First-principles data

## Al2SiTe (space group P-4m2)
r2SCAN+rVV10 results
magnetic moment: 0.00 μB/atom